First-principles data

| compound | system | method | remark | shortest distance from the molecule's Hf to an inhibitor's N [Å] | height of the precursor's Hf above the undisturbed layer's top heavy atom [Å] | net Bader charge of the adsorbed molecule [e] |
|---|---|---|---|---|---|---|
| Cu (111), bare | tetrakis(dimethylamido)hafnium adsorbed on a full inhibitor layer of 1,2,4-triazole (bound by triazole → C2H2N3* + ½ H2; 5.4 per nm²), less one molecule per cell,, 1.48 nm² of surface per supercell | r2SCAN+rVV10 | a better pose may have been missed; the inhibitors move aside, over an unknown barrier | 2.41 | 1.4 | 0.67 |